When tetragonal Mn3PtC in P4/mmm is calculated with r2SCAN (remark: the magnetic order is undecided), the largest atomic moment is 3.39 μB, the magnetisation is 0.00 T, the size of the spin polarisation at Fermi level is 0.0 % and the lead of parallel spins over the best other order is -133 meV per magnetic atom.